crystal & symmetry & theory & result \\
\hline
Zr$_4$CoSi & No. 124 & r2SCAN & Bader partial charge averaged over Zr sites 0.84 e; Bader partial charge averaged over Co sites -1.71 e; Bader partial charge averaged over Si sites -1.64 e \\
MgIrSb & Pnma & r2SCAN & Bader partial charge averaged over Mg sites 1.62 e; Bader partial charge averaged over Ir sites -1.78 e; Bader partial charge averaged over Sb sites 0.17 e \\
Sc$_3$AsS$_2$ & No. 164 & r2SCAN & Bader partial charge averaged over Sc sites 1.65 e; Bader partial charge averaged over As sites -1.76 e; Bader partial charge averaged over S sites -1.59 e \\
Tl$_2$GaPuBr$_6$ & No. 14 & r2SCAN+U & Bader partial charge averaged over Tl sites 0.72 e; Bader partial charge averaged over Ga sites 0.70 e; Bader partial charge averaged over Pu sites 1.93 e; Bader partial charge averaged over Br sites -0.68 e \\
Ag3SnSb & P21/m & r2SCAN & Bader partial charge averaged over Ag sites -0.09 e; Bader partial charge averaged over Sn sites 0.22 e; Bader partial charge averaged over Sb sites 0.04 e \\
MoCr$_2$ & No. 227 & r2SCAN & Bader partial charge averaged over Mo sites 0.11 e; Bader partial charge averaged over Cr sites -0.06 e \\
BiWSbO$_6$ & No. 5 & r2SCAN & Bader partial charge averaged over Bi sites 2.02 e; Bader partial charge averaged over W sites 3.11 e; Bader partial charge averaged over Sb sites 2.00 e; Bader partial charge averaged over O sites -1.19 e \\
Cu$_6$GaO$_8$Br & No. 225 & r2SCAN & Bader partial charge averaged over Cu sites 1.20 e; Bader partial charge averaged over Ga sites 1.97 e; Bader partial charge averaged over Br sites -0.69 e; Bader partial charge averaged over O sites -1.06 e \\